Simulation summary

Formula & Case & Method & Remark & Result \\
\hline
Mo(110), with half a layer of O in threefold hollows (2×1) & one impact of a neutral 15 eV Ar atom, incident along the normal, aimed at a point 0.1 Å from the highest Mo atom, on a line that passes 1.77 Å from O 1.1 Å above the top and 1.78 Å from O 1.1 Å above the top, slab at 0 K, depths below the host's highest atom, negative above it & r2SCAN molecular dynamics & one trajectory, not a mean & kinetic energy of the slab (at 64.5 fs) 3.59 eV; kinetic energy of the slab (at 77.2 fs) 3.39 eV; kinetic energy of the slab (at 89.8 fs) 3.68 eV; kinetic energy of the slab (at 115 fs) 2.40 eV; kinetic energy of the slab (at 127.5 fs) 2.66 eV; kinetic energy of the slab (at 167.8 fs) 4.11 eV \\
NH2- and NH-terminated a-Si3N4 (rearranged structure) & one impact of a neutral 5 eV Cl atom, perpendicular impact on a slab at 0 K, lateral offsets of 1.12 Å from N lying 4.2 Å below the uppermost host atom and 0.41 Å from Si lying 5.2 Å below it, depth negative above that atom & r2SCAN molecular dynamics & one trajectory, not a mean; a learned potential made the glass & kinetic energy of the slab (at 1.3 fs) 0.00 eV; kinetic energy of the slab (at 13.3 fs) 0.05 eV; kinetic energy of the slab (at 25.3 fs) 0.06 eV; kinetic energy of the slab (at 37.3 fs) 0.17 eV; kinetic energy of the slab (at 49.3 fs) 0.22 eV; kinetic energy of the slab (at 61.3 fs) 0.44 eV \\
initially bare TiN(100), after adding 8.4 Cl per nm² & one impact of a neutral 25 eV Ar atom, normal impact, in-plane distance from the aim point 1.36 Å for Cl (height 2.2 Å) and 1.01 Å for N (depth 0.3 Å), sample at 0 K, depths referenced to the topmost host atom, negative outward & r2SCAN molecular dynamics & one trajectory, not a mean & kinetic energy of the slab (at 41 fs) 6.37 eV; kinetic energy of the slab (at 50.6 fs) 7.75 eV; kinetic energy of the slab (at 56.1 fs) 8.42 eV; kinetic energy of the slab (at 67.5 fs) 10.39 eV; kinetic energy of the slab (at 114.2 fs) 9.37 eV; kinetic energy of the slab (at 153.5 fs) 10.73 eV \\
monoclinic-phase HfO2(-111) without adsorbates & one impact of a neutral 50 eV Xe atom, normal incidence, aimed 0.1 Å from the highest Hf atom, on a line passing 1.69 Å from O at the top and 0.10 Å from Hf 0.9 Å below the top, slab at 0 K, depth measured below the host's highest atom, negative above it & r2SCAN molecular dynamics & one trajectory, not a mean & kinetic energy of the slab (at 460.1 fs) 13.31 eV \\
unsupported ML h-BN & one impact of a neutral 25 eV F atom, normal incidence, on a line 0.71 Å from B and 0.73 Å from N, both at the top, slab at 0 K, depth measured down from the highest host atom, negative above it & r2SCAN molecular dynamics & one trajectory, not a mean & kinetic energy of the slab (at 0.6 fs) 0.00 eV; kinetic energy of the slab (at 4.5 fs) 0.01 eV; kinetic energy of the slab (at 8.4 fs) 0.06 eV; kinetic energy of the slab (at 12.4 fs) 0.65 eV; kinetic energy of the slab (at 15.1 fs) 4.02 eV; kinetic energy of the slab (at 20.8 fs) 15.72 eV \\
α-quartz SiO2(0001) with 9.7 geminal silanols per nm² and an OH-for-Cl exchange density of 9.7 nm⁻² & one impact of a neutral 25 eV Ar atom, vertical incidence, aimed 0.1 Å from the highest Si, line passing 1.31 Å from an Cl at z = +1.5 Å and 0.10 Å from an Si at z = 0 (z up from the top), slab 0 K, depth below the host's top atom, negative above & r2SCAN molecular dynamics & one trajectory, not a mean & kinetic energy of the slab (at 517.2 fs) 4.35 eV \\
bare silicon (100) with p(2×2) dimer buckling & one impact of a neutral 50 eV Ar atom, incident 30° off normal, on a line 0.69 Å from Si at the top and 1.27 Å from Si 1.4 Å below the top, slab at 0 K, depth measured down from the highest host atom, negative above it & r2SCAN molecular dynamics & one trajectory, not a mean & kinetic energy of the slab (at 0.8 fs) 0.00 eV; kinetic energy of the slab (at 5 fs) 0.00 eV; kinetic energy of the slab (at 9.2 fs) 0.01 eV; kinetic energy of the slab (at 13.5 fs) 0.14 eV; kinetic energy of the slab (at 18.1 fs) 3.82 eV; kinetic energy of the slab (at 19.1 fs) 7.30 eV \\
hydroxylated α-Al2O3(0001) with 15.3 bridging OH per nm² & one impact of a neutral 25 eV Ar atom, incident normal to the surface, aimed at a point 0.1 Å from the highest Al atom, on a line 1.63 Å from H 0.8 Å above the top and 1.67 Å from H 0.8 Å above the top, slab at 0 K, depths below the host's highest atom, with negative values above it & r2SCAN molecular dynamics & the total energy wasn't well conserved; one trajectory, not a mean & kinetic energy of the slab (at 67.5 fs) 6.85 eV; kinetic energy of the slab (at 88.5 fs) 9.28 eV; kinetic energy of the slab (at 103.5 fs) 8.91 eV; kinetic energy of the slab (at 117 fs) 8.64 eV; kinetic energy of the slab (at 129 fs) 8.88 eV; kinetic energy of the slab (at 141 fs) 7.58 eV \\
adsorbate-free W(110) & one impact of a neutral 25 eV Kr atom, impact along the surface normal, target point offset 0.1 Å from the highest W, initial lateral distances 0.10 Å to top W and 1.48 Å to subsurface W (2.1 Å deep), substrate temperature 0 K, depths referenced to the highest host atom, positive inward & r2SCAN molecular dynamics & one trajectory, not a mean & kinetic energy of the slab (at 1.3 fs) 0.00 eV; kinetic energy of the slab (at 9.8 fs) 0.00 eV; kinetic energy of the slab (at 18.4 fs) 0.00 eV; kinetic energy of the slab (at 27 fs) 0.00 eV; kinetic energy of the slab (at 36.2 fs) 0.35 eV; kinetic energy of the slab (at 42.6 fs) 5.15 eV \\